- Ta₈Ga₂AlGeC₄ [Imm2, #44]: SOGGA (remark: doubtful: it includes the strain energy of another functional's geometry) alloy formation enthalpy from the P6̄m2 parent compounds Ta₄GaAlC₂ and Ta₄GaGeC₂ 8.020 meV per atom